Computed values

Formula	Case	Method	Remark	Transition-state energy (relative to the separated reactants) [eV]	Activation barrier (from the adsorbed state) [eV]
a-SiO$_2$ slab with 4.1 surface OH per nm²	reaction O-[C4H12NSi]* + MoCp2H2 → O-MoH(C5H5)2* + [C4H12NSi]H (MoCp2H2 = bis(cyclopentadienyl)dihydridomolybdenum) at a full inhibitor layer of bis(dimethylamino)dimethylsilane (bound by SiMe2(NMe2)2 + H* → SiC4H12N* + C2H7N; 2.1 per nm²), less one molecule per cell,, in-plane cell area 1.45 nm²	rev-vdW-DF2//r2SCAN+rVV10	not checked against measurements; an unconfirmed saddle; one patch of a glass that a learned potential made; the reference layer relaxed to a lower form; the slab has a lower form	2.17	2.85